Computed values

Crystal  System  Method  Remark  out-of-plane IR intensity per cell [km/mol]
(2×1) reconstruction of clean Si(001)  band of the scissor of GeH2 bonded to Ge and Si (mixed with the scissor of GeH2 bonded to Ge; one mode per cell) at the reacting site after the step Ge2H6(g) → Ge2H5* + H* (at neighbouring atoms of two dimers in one row (bare Si and bare Si)), in-plane cell area of 2.4 nm²  rev-vdW-DF2  not checked against measurements; the product may have lower forms  34
α-cristobalite SiO2(101) with 4.9 single silanols per nm²  band of the bend of OH bonded to Si (one mode per cell) at the reacting site after the step O-H* + Hf(NEtMe)4 → O-Hf(NEtMe)3* + HNEtMe, 1.6 nm² cell  rev-vdW-DF2  not checked against measurements; the product may have lower forms  17